Computed values

the ordered Mg0.8Zn0.2O (110) surface in I4/m (14.2 Å film) was studied in SevenNet-l3i5 (machine-learned potential), where its γ_surf equals 1.46 J m⁻².
Within PBEsol, the (110) surface of B2 TiRu in Pm-3m (13.1 Å film) (remark: doubtful: it includes the strain energy of another functional's geometry) is found to have a γ_surf of 2.84 J m⁻².
Within PBEsol+D3(BJ), the Te5Se (100) surface in P2 (5.8 Å film) (remark: doubtful: it includes the strain energy of another functional's geometry) is found to have a γ_surf of 0.69 J m⁻².
the ReSTe (001) surface in F-43m (5.0 Å film) was studied in PBE (remark: doubtful: it includes the strain energy of another functional's geometry), where its γ_surf equals 0.51 J m⁻².
the V3GeN (110) surface in Cmcm (5.7 Å film) was studied in r2SCAN, where its γ_surf equals 2.31 J m⁻².
Within PBE, the Fe2Co5 (100) surface in C2/m (11.8 Å film) is found to have a γ_surf of 2.67 J m⁻².
Within PBE, the TiVCo2Si2 (100) surface in Pmn21 (3.6 Å film) is found to have a γ_surf of 2.48 J m⁻².
The (10-10) surface of hexagonal ReB2 in P63/mmc (7.5 Å film) was studied in PBEsol, where its γ_surf equals 3.56 J m⁻².
Within rSCAN, the ZrPtSi (110) surface in F-43m (8.7 Å film) (remark: doubtful: it includes the strain energy of another functional's geometry) is found to have a γ_surf of 2.11 J m⁻².
The (10-10) surface of MgS in P63mc (6.9 Å film) was studied in LDA, where its γ_surf equals 0.71 J m⁻².
Within r²SCAN+rVV10, the PbSnTe2 (010) surface in C2/m (9.2 Å film) (remark: doubtful: it includes the strain energy of another functional's geometry) is found to have a γ_surf of 0.38 J m⁻².
Measurements on Ti (phase not stated) find a mean surface energy of 1.69 J/m² (at melting point). Within revPBE, the (001) surface plane of Ti (titanium) in Fm-3m (10.1 Å film) is found to have a γ_surf of 1.51 J m⁻².